{"compound": "GeBiSbTe4", "space_group": "#166", "system": "uniaxial strain ∥ [1-100]: +2%", "method": "r2SCAN+rVV10", "directionally averaged hole effective mass (harmonic mean) [m₀]": 0.080}
{"compound": "SrMgZnN2", "space_group": "P2/c", "method": "GGA-PBE", "directionally averaged hole effective mass (harmonic mean) [m₀]": 0.361}
{"compound": "GaAlO3", "space_group": "#148", "system": "uniaxial strain ∥ [0001]: +1.2%", "method": "GGA-PBE", "directionally averaged hole effective mass (harmonic mean) [m₀]": 1.696, "strain energy per atom [meV per atom]": 1.269, "stress along the uniaxial loading direction (positive for tension) [GPa]": 3.942}
{"compound": "Cd4TeS3", "space_group": "#215", "system": "+2.4% [111] uniaxial strain, lateral dimensions fixed", "method": "GGA-PBE", "directionally averaged hole effective mass (harmonic mean) [m₀]": 0.232}
{"compound": "Sr2PbTiO6", "space_group": "#99", "method": "GGA-PBE", "directionally averaged hole effective mass (harmonic mean) [m₀]": 1.566}
{"compound": "silver hydrogen difluoride", "space_group": "#166", "method": "RPBE", "remark": "doubtful", "directionally averaged hole effective mass (harmonic mean) [m₀]": 5.138}
{"compound": "Cu2InGaO4", "space_group": "#164", "system": "uniaxial strain ∥ [1-100]: +2.4%", "method": "PBE+U", "remark": "doubtful", "directionally averaged hole effective mass (harmonic mean) [m₀]": 2.224}
{"compound": "HgBe3S2Se2", "space_group": "#25", "system": "ε_biax = +2% in the (010) plane", "method": "r²SCAN", "directionally averaged hole effective mass (harmonic mean) [m₀]": 0.689, "strain energy per atom [meV per atom]": 7.292, "⟨σ∥⟩ (tension positive) [GPa]": 3.185}
{"compound": "K2AgSb", "space_group": "Cmcm", "method": "WC", "directionally averaged hole effective mass (harmonic mean) [m₀]": 1.299}
{"compound": "InGaAl2O6", "space_group": "#146", "method": "DFT-LDA", "remark": "doubtful", "directionally averaged hole effective mass (harmonic mean) [m₀]": 1.993}
{"compound": "Bi2FeAlO6", "space_group": "#146", "system": "uniaxial strain ∥ [0001]: +2%", "method": "GGA-PBE", "remark": "doubtful", "directionally averaged hole effective mass (harmonic mean) [m₀]": 5.340}
{"compound": "ZrSi5N8", "space_group": "#6", "system": "at the lattice parameters of GeSi5N8", "method": "GFN1-xTB (tight binding)", "directionally averaged hole effective mass (harmonic mean) [m₀]": 2.231}
{"compound": "In2GaAl3N6", "space_group": "Cm", "system": "+1.5% biaxial strain in the (001) plane", "method": "PBE+D3", "remark": "doubtful", "directionally averaged hole effective mass (harmonic mean) [m₀]": 0.571}
{"compound": "ScAlN2", "space_group": "#166", "system": "ε_biax = +1% in the (0001) plane", "method": "GGA-PBE", "directionally averaged hole effective mass (harmonic mean) [m₀]": 0.454, "strain energy per atom [meV per atom]": 3.296, "⟨σ∥⟩ (tension positive) [GPa]": 5.157}
{"compound": "Bi2SeTe2", "system": "sheet", "method": "GGA-PBEsol", "directionally averaged hole effective mass (harmonic mean) [m₀]": 0.562}
{"compound": "WMo3S6Se2", "space_group": "#8", "system": "pressurized to 3 GPa", "method": "TASK", "directionally averaged hole effective mass (harmonic mean) [m₀]": 0.634}
{"compound": "CaSrSn2O6", "space_group": "P4/mmm", "system": "at 6 GPa", "method": "GGA-PBE", "remark": "doubtful", "directionally averaged hole effective mass (harmonic mean) [m₀]": 1.004}
{"compound": "GeZrO4", "space_group": "#65", "method": "PW91", "directionally averaged hole effective mass (harmonic mean) [m₀]": 1.709, "Hill shear modulus [GPa]": 97.97, "polycrystalline Young's modulus (Hill) [GPa]": 251.8, "VRH Poisson's ratio": 0.285, "isotropic aggregate VP [km s⁻¹]": 7.746}
{"compound": "cubic perovskite magnesium titanium trioxide", "method": "PBE+U", "remark": "doubtful", "directionally averaged hole effective mass (harmonic mean) [m₀]": 1.424}
{"compound": "KLaO2", "space_group": "#166", "method": "GGA-PBE", "directionally averaged hole effective mass (harmonic mean) [m₀]": 1.567}
{"compound": "Al3PAs2", "space_group": "I-4m2", "system": "on the lattice of Ga3PAs2", "method": "r²SCAN", "directionally averaged hole effective mass (harmonic mean) [m₀]": 0.298}
{"compound": "Ge2CO6", "space_group": "#21", "system": "pressurized to 7.5 GPa", "method": "GGA-PBE", "remark": "doubtful", "directionally averaged hole effective mass (harmonic mean) [m₀]": 2.600}
{"compound": "HfZrO4", "space_group": "I41/a", "system": "+2.4% uniaxial strain along [001]", "method": "GGA-PBEsol", "remark": "doubtful", "directionally averaged hole effective mass (harmonic mean) [m₀]": 1.216}
{"compound": "KInS2", "space_group": "#166", "method": "GGA-PBEsol", "directionally averaged hole effective mass (harmonic mean) [m₀]": 0.666}